Crystal, Space group, System, Method, Result
NiCoMn₂, Pmmm, (100) plane strained biaxially by +2.25%, MEAM (force field), volume 12 Å³/atom
SnCu₃Ag₃Sb, Pmm2, (001) plane strained biaxially by +1%, PBEsol, "density of states within about 0.2 eV of the Fermi level 0.225 states/eV per atom; energy relative to the unstrained cell 1.309 meV/atom; mean in-plane stress, positive in tension 1.255 GPa"